Calculated properties

## NbTi3O8 [C2/m], -2.4% uniaxial strain along [100]
PBE results
d_max from Nb to its first coordination shell: 2.017 Å
mean ε_trans: 0.861 %

## NbMo3C2N2 [Pm], -2.4% biaxial strain in the (010) plane
r2SCAN results
d_max from Nb to its first coordination shell: 2.210 Å
lattice strain Δd/d_0 of the (010) planes: 1.825 %

## Hf2NbTi5Si8 [Pmm2], +1.2% biaxial strain in the (010) plane
r2SCAN results
d_max from Nb to its first coordination shell: 2.923 Å
lattice strain Δd/d_0 of the (010) planes: -1.216 %

## monoclinic C₅HfNb₂Ta₂ [Cm, No. 8], -0.8% (001) biaxial strain
PBEsol results
d_max from Nb to its first coordination shell: 2.254 Å
lattice strain Δd/d_0 of the (001) planes: 0.418 %

## TaNb2N3 [Pmn21], -0.8% biaxial strain in the (001) plane
r2SCAN results
d_max from Nb to its first coordination shell: 2.238 Å
lattice strain Δd/d_0 of the (001) planes: 0.453 %

## Pb2BiNbO6 [Amm2]
r2SCAN results
d_max from Nb to its first coordination shell: 1.920 Å

## NbPtS4 [C2/m], at 1 GPa
PBE+D3(BJ) results
d_max from Nb to its first coordination shell: 2.469 Å
ΔV/V_0: -2.322 %

## Ta2NbWO8 [C2/m], -2.4% biaxial strain in the (001) plane
PBE results
d_max from Nb to its first coordination shell: 2.091 Å
lattice strain Δd/d_0 of the (001) planes: 2.708 %

## orthorhombic HfN₅Nb₂Zr₂ [Immm, No. 71], +3% (001) biaxial strain
PBEsol results
d_max from Nb to its first coordination shell: 2.306 Å
lattice strain Δd/d_0 of the (001) planes: -2.294 %

## orthorhombic As₂NbTa [Imm2, No. 44], +1% (001) biaxial strain
r2SCAN results
d_max from Nb to its first coordination shell: 2.641 Å
lattice strain Δd/d_0 of the (001) planes: -0.908 %

## monoclinic MoNb₂O₈V [Pm, No. 6], -1% strain applied along the [100] axis
PBEsol results
d_max from Nb to its first coordination shell: 2.068 Å
mean ε_trans: 0.397 %

## orthorhombic MoNbP₃Ta [Amm2, No. 38], -1% strain applied along the [100] axis
r2SCAN results
d_max from Nb to its first coordination shell: 2.528 Å
mean ε_trans: 0.370 %